Calculated properties

monoclinic TiNi4Ge in C2/m, No. 12 | r2SCAN meta-GGA | electrons per atom (filled shells, Ti 3d): 3.0 | band centre from the Fermi level (filled shells, Ti 3d): -2.56 eV | electrons per atom (filled shells, Ni 3d): 8.9 | band centre from the Fermi level (filled shells, Ni 3d): -2.06 eV | electrons per atom (filled shells, Ge 4s): 1.4 | band centre from the Fermi level (filled shells, Ge 4s): -10.08 eV
C11H8Fe2O8S3 in P-1 | r²SCAN+rVV10 | electrons per atom (filled shells, O 2p): 4.4 | band centre from the valence band top (filled shells, O 2p): -5.90 eV | electrons per atom (filled shells, S 3p): 3.9 | band centre from the valence band top (filled shells, S 3p): -3.12 eV
tetragonal NiHf2N2 in I4/mmm, No. 139 | r2SCAN meta-GGA | electrons per atom (filled shells, Ni 3d): 8.7 | band centre from the Fermi level (filled shells, Ni 3d): -2.45 eV | electrons per atom (filled shells, Hf 5d): 2.5 | band centre from the Fermi level (filled shells, Hf 5d): -4.24 eV | electrons per atom (filled shells, N 2p): 4.2 | band centre from the Fermi level (filled shells, N 2p): -5.73 eV
Sr2MnTeO6 in P21/c | r²SCAN+U | electrons per atom (filled shells, O 2p): 5.2 | band centre from the valence band top (filled shells, O 2p): -3.53 eV
tetragonal Zr2Ru in I4/mmm, No. 139 | r2SCAN meta-GGA | electrons per atom (filled shells, Zr 4d): 3.0 | band centre from the Fermi level (filled shells, Zr 4d): -1.81 eV | electrons per atom (filled shells, Ru 4d): 7.4 | band centre from the Fermi level (filled shells, Ru 4d): -2.54 eV
tetragonal MnNi2AuN in P4/mmm, No. 123 | r2SCAN meta-GGA | electrons per atom (filled shells, N 2p): 4.4 | band centre from the Fermi level (filled shells, N 2p): -6.05 eV
tetragonal Y2Ni3CuSi4 in P-4m2, No. 115 | r2SCAN meta-GGA | electrons per atom (filled shells, Y 4d): 2.3 | band centre from the Fermi level (filled shells, Y 4d): -2.89 eV | electrons per atom (filled shells, Ni 3d): 8.9 | band centre from the Fermi level (filled shells, Ni 3d): -2.44 eV | electrons per atom (filled shells, Cu 3d): 9.7 | band centre from the Fermi level (filled shells, Cu 3d): -3.81 eV
monoclinic NaAgF5 in C2/c, No. 15 | r2SCAN meta-GGA | electrons per atom (filled shells, Ag 4d): 8.5 | band centre from the Fermi level (filled shells, Ag 4d): -5.07 eV | electrons per atom (filled shells, F 2p): 5.5 | band centre from the Fermi level (filled shells, F 2p): -2.61 eV
Ba2Pd3Ga in Cmcm | r2SCAN meta-GGA | electrons per atom (filled shells, Ba 5p): 6.0 | band centre from the Fermi level (filled shells, Ba 5p): -13.89 eV | electrons per atom (filled shells, Pd 4d): 9.5 | band centre from the Fermi level (filled shells, Pd 4d): -2.81 eV | electrons per atom (filled shells, Ga 4s): 1.4 | band centre from the Fermi level (filled shells, Ga 4s): -6.24 eV
Ti2Cu4GaAl in P4/mmm | r2SCAN meta-GGA | electrons per atom (filled shells, Ga 4p): 3.0 | band centre from the Fermi level (filled shells, Ga 4p): -3.79 eV | electrons per atom (filled shells, Al 3p): 2.9 | band centre from the Fermi level (filled shells, Al 3p): -3.72 eV
rhombohedral Na3Ce3InS8 in R-3m, No. 166 | r²SCAN+rVV10 | electrons per atom (filled shells, Ce 5d): 1.9 | electrons per atom (filled shells, Ce 4f): 1.1 | band centre from the Fermi level (filled shells, Ce 4f): -0.67 eV | electrons per atom (filled shells, In 5s): 0.9 | band centre from the Fermi level (filled shells, In 5s): -6.35 eV | electrons per atom (filled shells, In 5p): 1.5
Mg4Rh2AgAu in R-3m | r2SCAN meta-GGA | electrons per atom (filled shells, Rh 4d): 9.0 | band centre from the Fermi level (filled shells, Rh 4d): -2.02 eV | electrons per atom (filled shells, Ag 4d): 9.9 | band centre from the Fermi level (filled shells, Ag 4d): -5.60 eV | electrons per atom (filled shells, Au 5d): 9.8 | band centre from the Fermi level (filled shells, Au 5d): -5.38 eV